With r2SCAN meta-GGA, we obtain for CuAgZnSnS4 (I-4, #82) (remark: without LO-TO splitting) a top zone-centre optical mode of 335 cm-1.
Calculations on Zr2CoNi (P21/m, #11) (ε_biax = -1% in the (001) plane) with EAM (force field) (remark: doubtful: it relaxed to a cell whose proportions differ from the given one's by over 8%; without LO-TO splitting) yield a top zone-centre optical mode of 283 cm-1.
Calculations on Ca2Mg2Au4AlGa (C222, #21) (ε_biax = -1.5% in the (010) plane) with DFT (PBEsol) (remark: doubtful) yield a density of states within about 0.2 eV of the Fermi energy of 0.408 states/eV per atom.
Calculations on Rh2Ni3 (I4/mmm, #139) with DFT (PBEsol) yield a formation enthalpy of 0.1 eV/atom.
With DFT-LDA, we obtain for Pb3CdTe4 (Pmmm, #47) (ε_biax = -1% in the (001) plane) a computed bandgap of 0.0 eV.
Calculations on Ba2Zn2SiAl (P-6m2, #187) with PET-MAD-S 1.6 (machine-learned potential) (remark: without LO-TO splitting) yield a top zone-centre optical mode of 241 cm-1.
With HSE12, we obtain for Sc3Co2Pd (P4/mmm, #123) a cell volume per atom of 17 Å³ per atom.
With r2SCAN+D3(BJ), we obtain for LaBiRuAlO6 (R3) (at 6 GPa) a magnetic moment of 0.1 μ_B/atom.